Computed values

Task: estimate the DFT (r2SCAN) result for Ag<sub>2</sub>S<sub>3</sub>(100) surface in Fdd2 (d<sub>slab</sub> = 9.0 Å).
Answer: electron affinity 4.65 eV

Q: What does AM05+U+SOC give for Sc<sub>3</sub>Fe<sub>4</sub>Ge<sub>2</sub>Si<sub>2</sub> in Immm (remark: not the ground state)?
A: The density of states within about 0.4 eV of the Fermi level is 0.917 states/eV per atom, the largest spin moment on one atom is 1.522 μB and the largest orbital moment on one atom, in size is 0.062 μB.